DFT-r2SCAN predicts that CuGaSeS (I2<sub>1</sub>2<sub>1</sub>2<sub>1</sub>, #24) has a lattice thermal conductivity in its best direction at 300 K by the Boltzmann equation in r2SCAN of 7.27 W/(m K).